InAlN$_2$ in R3m, -1.6% (10$\bar{1}$0) biaxial strain | PBEsol (remark: without LO-TO splitting) | highest phonon wavenumber at q = 0 (without LO–TO splitting) 742 1/cm